We ran r2SCAN on Fe4Sn6Y in I-42m and found that its enthalpy of formation is -0.02 eV/atom.
We ran PBEsol on Cd8ZrTi3O16 in P2 and found that its enthalpy of formation is -2.00 eV/atom.
We ran r2SCAN+D3(BJ) on Cd2HgSe2Te in P3m1 and found that its enthalpy of formation is -0.51 eV/atom.
We ran r2SCAN on Co4Fe3Pd3 in P3m1 (remark: doubtful: it includes the strain energy of another functional's geometry) and found that its enthalpy of formation is 0.08 eV/atom.
When Ba4Mg3Si4Sr in Pm is calculated with MACE-MPA-0 (machine-learned potential), the enthalpy of formation is -0.33 eV/atom.
When ordered Hf0.8Zr0.2C in I4/m is calculated with MACE-MPA-0 (machine-learned potential), the enthalpy of formation is -1.00 eV/atom.
We ran PBEsol on CuGaLaPd in R3m and found that its enthalpy of formation is -0.56 eV/atom.
When ordered Ta0.25Nb0.75Ru in P4/mmm is calculated with r2SCAN, the enthalpy of formation is -0.29 eV/atom.
When marcasite-type osmium ditelluride is calculated with r2SCAN+rVV10 (remark: doubtful: it includes the strain energy of another functional's geometry), the enthalpy of formation is -0.17 eV/atom.
When MoNb3Ru2 in P4/mmm is calculated with PBEsol, the enthalpy of formation is -0.20 eV/atom.
When a 2D sheet of Cl6Cu2Mo in R3 (1 layer) is calculated with HSE06+D3(BJ) (remark: doubtful: it includes the strain energy of another functional's geometry), the enthalpy of formation is -0.74 eV/atom.
We ran r2SCAN on YPdAs in Pnma and found that its enthalpy of formation is -1.33 eV/atom.
When CCrNa3O7Si in P2_1/m is calculated with PBEsol, the enthalpy of formation is -2.08 eV/atom.
When Al4Co2TaTi in P4mm is calculated with PET-OMat-S (machine-learned potential), the enthalpy of formation is -0.34 eV/atom.
When a sheet of TiTe2 in P63mc (1 layer) is calculated with HSE06+D3(BJ) (remark: doubtful: it includes the strain energy of another functional's geometry), the enthalpy of formation is -0.61 eV/atom.
When BaGaIr2Sn in P4/nmm is calculated with HSE06 (remark: doubtful: it includes the strain energy of another functional's geometry), the enthalpy of formation is -0.51 eV/atom.
When YScAlN3 in Cm is calculated with HSE06, the enthalpy of formation is -1.54 eV/atom.
We ran r2SCAN+D3(BJ) on Ga3In5S3Se5 in P3m1 and found that its enthalpy of formation is -0.68 eV/atom.
We ran r2SCAN+D3(BJ) on S4Se6Sn3Ti2 in Cm and found that its enthalpy of formation is -0.83 eV/atom.
When Bi2Ca5O2 in P4/mmm is calculated with PBEsol, the enthalpy of formation is -1.85 eV/atom.
We ran WC on YTlSeTe in P-6m2 (remark: doubtful: it includes the strain energy of another functional's geometry) and found that its enthalpy of formation is -1.18 eV/atom.
We ran HSE06 on Sc4Ta2B3C in P1 and found that its enthalpy of formation is -0.39 eV/atom.
When CsGeBiBr6 in P312 is calculated with PBEsol, the enthalpy of formation is -1.08 eV/atom.
When BaSeTe in Imm2 is calculated with HSE06 (remark: doubtful: it includes the strain energy of another functional's geometry), the enthalpy of formation is -1.41 eV/atom.